DFT results

According to MACE-MPA-0 (machine-learned potential), CdAuHf4C2 [P-6m2] has a formation energy of -0.69 eV/atom. At the SevenNet-0 (machine-learned potential) level, Al2CoFe [P4/mmm] shows a formation energy of -0.53 eV/atom. According to LDA, GaNi2Co [P4/mmm] has a formation energy of -0.23 eV/atom. At the r2SCAN level, Yb4SiSe3 [I4/mmm] (remark: doubtful: it includes the strain energy of another functional's geometry) shows a formation energy of -1.68 eV/atom. At the PBEsol level, Cu5Pt2Al [C2/m] shows a formation energy of -0.30 eV/atom. At the rVV10 level, ordered IrI2.5Br0.5 [Cm] shows a formation energy of -0.51 eV/atom. At the PET-OMAD-S (machine-learned potential) level, Mo2Ta2Nb3 [R-3m] shows a formation energy of -0.10 eV/atom. According to TM, Cu2O (red copper oxide) [P42/mnm] (remark: doubtful: it includes the strain energy of another functional's geometry) has a formation energy of -0.16 eV/atom. As measured, Cu2O (Pn-3m) has a formation enthalpy of -170.7 kJ/mol (298 K).